Computed values

Compound & Space group & Case & Theory & Result \\
\hline
Al$_{6}$Ca$_{2}$SrC$_{6}$ & #62 & - & r²SCAN & volume per atom 12.9 Å^3/atom \\
CsZr4Ga2Sb2 & Cmmm & - & r²SCAN & K$_{0}$ 63 GPa \\
(10$\bar{1}$7)-oriented Al$_{2}$Mg$_{25}$O$_{28}$ surface & #166 & - & r²SCAN & surface energy per unit area 1.10 J/m^2 \\
K3Zn3As2P & Cmcm & (302) surface & r²SCAN & IP 3.74 eV \\
(110)-oriented SnOs$_{2}$Ti$_{3}$O surface & #227 & - & r²SCAN & workfunction 4.24 eV \\
RhLa$_{4}$Te$_{3}$ & #214 & - & r²SCAN+rVV10 & highest magnetic moment on any atom 0.05 Bohr magnetons; μ_0M_s 0.02 T; magnitude of the spin polarisation P at the Fermi energy 6 % \\
Ga$_{4}$BaO$_{7}$ & #149 & - & HSE & electron complexity factor (HSE06) 1; m$_{e}$* (HSE06, lightest direction) 0.32 m_e; m$_{e}$* (HSE06, heaviest direction) 0.34 m_e; smallest HSE06-calculated vertical energy difference between the electron band and the next band near the CB edge 2.31 eV; assured HSE06 conduction-band complexity factor 1; assured conduction-band density of states effective mass at the HSE06 level 0.32 m_e \\
Lu$_{4}$Si$_{9}$O$_{3}$N$_{14}$ & #8 & - & r²SCAN & crystallographic density D$_{x}$ 5.37 g/cc; energy above the convex hull of competing phases 102 meV/atom; cohesive energy per atom 6.21 eV/atom \\